| compound | system | theory | remark | result |
|---|---|---|---|---|
| a 5-atom Ta cluster on monolayer 1T-HfS2 | lowest flat-lying form | r2SCAN+rVV10 | - | shortest intracluster Ta–Ta distance 2.63 Å; distance to the nearest surface S atom 2.34 Å; overall charge state of the cluster from Bader charge analysis 3.31 e; m_s of the cluster (Hirshfeld, net) 0.9 μB; energy to detach the cluster from the support with its shape held frozen (positive if bound) 12.83 eV |
| tantalum cluster containing 5 atoms, supported on copper(111) | most stable horizontal arrangement | r2SCAN+rVV10 | - | shortest intracluster Ta–Ta distance 2.51 Å; distance to the nearest surface Cu atom 2.54 Å; overall charge state of the cluster from Bader charge analysis 1.70 e; m_s of the cluster (Hirshfeld, net) 1.9 μB; energy to detach the cluster from the support with its shape held frozen (positive if bound) 13.04 eV |
| supported Ta_6 cluster on hydroxylated α-Al2O3(0001) at a bridging-OH density of 15.3 nm⁻² | most stable horizontal arrangement | r2SCAN+rVV10 | may include a change of the surface itself; the flat form isn't level | shortest intracluster Ta–Ta distance 2.34 Å; distance to the nearest surface O atom 2.18 Å; overall charge state of the cluster from Bader charge analysis 0.56 e; m_s of the cluster (Hirshfeld, net) 0.1 μB; energy to detach the cluster from the support with its shape held frozen (positive if bound) 4.68 eV |
| clean TiC(100) surface with an adsorbed Ta_3 cluster | lowest-energy non-flat-lying structure | r2SCAN+rVV10 | - | shortest intracluster Ta–Ta distance 2.59 Å; distance to the nearest surface C atom 2.16 Å; overall charge state of the cluster from Bader charge analysis 1.54 e; m_s of the cluster (Hirshfeld, net) 2.6 μB; energy to detach the cluster from the support with its shape held frozen (positive if bound) 7.39 eV |
| clean AlN(10-10) surface with an adsorbed Ta_3 cluster | most stable horizontal arrangement | r2SCAN+rVV10 | the flat form isn't level | shortest intracluster Ta–Ta distance 2.46 Å; distance to the nearest surface N atom 2.04 Å; overall charge state of the cluster from Bader charge analysis 0.76 e; m_s of the cluster (Hirshfeld, net) 0.8 μB; energy to detach the cluster from the support with its shape held frozen (positive if bound) 11.36 eV |
| 4-atom Ta cluster on bare θ-TaN(0001), ending in Ta | most stable horizontal arrangement | DFT (PBEsol) | - | shortest intracluster Ta–Ta distance 2.54 Å; distance to the nearest surface Ta atom 2.64 Å; overall charge state of the cluster from Bader charge analysis -0.44 e; m_s of the cluster (Hirshfeld, net) 0.0 μB; energy to detach the cluster from the support with its shape held frozen (positive if bound) 17.20 eV |
| tantalum cluster (n = 2) on a bare TiN(111) substrate with an titanium-terminated surface | most stable horizontal arrangement | DFT (PBEsol) | includes a change of the slab's own moment; the program warned about an electronic state; the slab's magnetism may be an artefact | shortest intracluster Ta–Ta distance 2.42 Å; distance to the nearest surface Ti atom 2.47 Å; overall charge state of the cluster from Bader charge analysis -1.11 e; m_s of the cluster (Hirshfeld, net) 0.0 μB; energy to detach the cluster from the support with its shape held frozen (positive if bound) 10.06 eV |
| a 2-atom Ta cluster on Ru(0001), with a quarter layer of O in hcp hollows (2×2) | lowest form found, including any reaction with the surface | r2SCAN+rVV10 | it reacts with the surface, and a lower structure may well be missing; the slab's magnetism may be an artefact | shortest intracluster Ta–Ta distance 3.17 Å; distance to the nearest surface O atom 1.83 Å; overall charge state of the cluster from Bader charge analysis 3.85 e; m_s of the cluster (Hirshfeld, net) 0.0 μB; energy to detach the cluster from the support with its shape held frozen (positive if bound) 18.04 eV |